## orthorhombic Ba2Sr2SbBr5 (space group Immm)
EV93 results
harmonic average of the effective mass of holes over crystal directions: 0.722 mₑ

## trigonal Zr3SSe5 (space group P3m1), under 2 GPa pressure
HSE06+D3(BJ) results
calculated smallest direct gap: 1.334 eV

## trigonal Ta5VC3 (space group P3m1)
r2SCAN results
formation energy from the elements: -0.68 eV per atom

## hexagonal Ca3As2P (space group P-62m), uniaxially strained by +1.5% along [0001]
rVV10 results
calculated energy gap: 0.00 eV